We ran DFT-HSE06 on HfZrTi₂Ni₄Ge₄ (Pm) (+1.12% shear strain between [010] and [001]) and found that its lowest zone-centre optic mode frequency (negative when imaginary) is 114.0 cm^-1.
We ran DFT-r2SCAN on LaInSe₂ (R3̄m) and found that its lowest zone-centre optic mode frequency (negative when imaginary) is 40.76 cm^-1.
We ran DFT-PBEsol on TiSi₃O₈ (P2/m) and found that its lowest zone-centre optic mode frequency (negative when imaginary) is 87.31 cm^-1, its lattice thermal conductivity (κ_xx + κ_yy + κ_zz)/3 at 300 K is 28.31 W m-1 K-1 and its mean phonon thermal conductivity κ_ph at 300 K, excluding phonon-isotope scattering is 28.59 W m-1 K-1.
When FeIr₂Mg₃ (P4/mmm) is calculated with DFT-PBEsol (remark: not the ground state), the lowest zone-centre optic mode frequency (negative when imaginary) is 85.46 cm^-1.
We ran DFT-PBEsol on YNi₄Ge (Cmmm) and found that its lowest zone-centre optic mode frequency (negative when imaginary) is 108.2 cm^-1.
When In4P3Sb (Pmm2) (on the lattice of In4As3Sb) is calculated with DFT-HSE06, the lowest zone-centre optic mode frequency (negative when imaginary) is 52.01 cm^-1.
When YPt₄In (F4̄3m) is calculated with PET-OMat-S (machine-learned potential), the lowest zone-centre optic mode frequency (negative when imaginary) is -29.21 cm^-1.
When Rh₂AgSn (Fm3̄m) is calculated with DFT-PBEsol, the lowest zone-centre optic mode frequency (negative when imaginary) is 154.9 cm^-1, the electron-phonon coupling constant λ is 0.106 and the electron MFP at 300 K is 31.34 nm.